Computed values

compound  space group  case  theory  remark  work function φ [eV]
Ti3CN2(110) surface  Cmcm  thickness t = 8.0 Å  HSE  -  3.56
Co3FeY2(10-10) surface  P6_3/mmc  thickness t = 4.4 Å  HISS  doubtful: the cells may be in different spin or electronic states, so their differences needn't come from the stated change  2.83
In5Se(010) surface  Cm  thickness t = 5.8 Å  GGA-PBEsol  -  4.03
Sn6Ni4Ca(001) surface  I-42m  thickness t = 4.7 Å  r²SCAN  -  4.32